Crystal & Space group & Functional & Result \\
\hline
MgBeInAsTe₂ & P6₃mc & r2SCAN+rVV10 & energy of formation -0.56 eV per atom \\
Cs₃FeMo₂(SO₄)₆ & P-3 & r2SCAN+U & energy of formation -1.85 eV per atom \\
Na₂NiGa₆Al₂₀O₄₁ & C2/m & HSE06 & calculated band gap 4.37 eV \\
LiSr2IrO6 & Cmc21 & HSE06 & calculated band gap 0.48 eV \\